Simulation summary

1. Cd2HgF6 (space group P-3m1), Cu substituting for Cd, 1 in 8: r²SCAN M_tot per cell 1 Bohr magnetons, largest local spin magnetic moment μ_spin 0.788 Bohr magnetons
2. tetragonal KLaTi₂O₆ (space group P4/mmm), substitutional nitrogen impurity at the oxygen site (NO) (site 2 of 3), 16.7% N: PBEsol M_tot per cell 1 Bohr magnetons, largest local spin magnetic moment μ_spin 0.247 Bohr magnetons
3. Sn₃S₂Se₄, substitutional iron impurity at the tin site (FeSn) (next to 3 S and 3 Se) in a sheet, 1 in 9: PBE M_tot per cell 2 Bohr magnetons, largest local spin magnetic moment μ_spin 1.854 Bohr magnetons
4. sphalerite (zinc sulfide), substitutional copper impurity at the zinc site (CuZn), 25% Cu: r2SCAN+rVV10 (remark: doubtful) M_tot per cell 0.312 Bohr magnetons, largest local spin magnetic moment μ_spin 0.133 Bohr magnetons